Calculated properties

| formula | space group | functional | E_form [eV per atom] |
|---|---|---|---|
| Li1 Mg2 N2 | P3̄m1 | r²SCAN | -0.48 |
| VGa3Sb4 | P-43m | r2SCAN+rVV10 | -0.04 |
| Al3 C7 Hf4 Zr1 | P3m1 | r²SCAN | -0.78 |
| Ga1 La1 Pr4 | P3̄m1 | r²SCAN | -0.13 |